Within PET-OMAD-S (machine-learned potential), Al3PAs2 (P3m1) (at the lattice parameters of Ga3PAs2) is found to have a shear modulus (VRH average) of 37.53 GPa, a Hill Young's modulus EH of 96.69 GPa, a c11 of 134.6 GPa, a c12 of 51.77 GPa, a c13 of 42.45 GPa and a c33 of 142.3 GPa.
Within SevenNet-0 (machine-learned potential), In3Cu3VTi (P4mm) (remark: doubtful: it relaxed to a cell whose proportions differ from the given one's by over 8%) is found to have a shear modulus (VRH average) of 19.07 GPa, a Hill Young's modulus EH of 53.58 GPa, a c11 of 129.6 GPa, a c12 of 69.91 GPa, a c13 of 82.30 GPa and a c33 of 114.5 GPa.